First-principles data

r2SCAN+U run on Li2CoRh2O6 (lithium cobalt rhodium oxide) in C2/m, no. 12 finished: hole mass (at 5° from a) = 2.7 m_e, hole mass (along b) = 5.7 m_e, hole mass (at 5° from the normal to the ab plane) = 15 m_e
DFT (r2SCAN) run on MnGaPa2O8 (manganese gallium protactinium oxide) in C2/m, no. 12 finished: hole mass (along a) = 1.3 m_e, hole mass (along b) = 8.9 m_e
r2SCAN+U+rVV10 run on Cs2Ag2MnBr6 in R-3m finished: hole mass (in the ab plane) = 1.0 m_e, hole mass (along c) = 3.5 m_e
DFT (r2SCAN) run on α-strontium cyanamide finished: hole mass (along c) = 0.89 m_e, hole mass (along b) = 1.3 m_e, hole mass (along a) = 38 m_e
r2SCAN+rVV10 run on CsRb2TlBr4 in P2/m finished: hole mass (at 5° from c) = 3.1 m_e, hole mass (along b) = 5.6 m_e, hole mass (at 5° from the normal to the bc plane) = 8.5 m_e
DFT (r2SCAN) run on KAuO (potassium gold oxide) in I4/mmm, no. 139 finished: hole mass (in the ab plane) = 8.6 m_e, hole mass (along c) = 2.9 m_e
r2SCAN+rVV10 run on SrAg2RuCl8 (strontium silver ruthenium chloride) in P-1, no. 2 finished: hole mass (at 21° from the normal to the ac plane) = 5.8 m_e, hole mass (at 12° from [011]) = 9.5 m_e, hole mass (at 2° from a) = 14 m_e
r2SCAN+U run on Mo2(PO4)(P2O7) in C2, no. 5 finished: hole mass (along b) = 16 m_e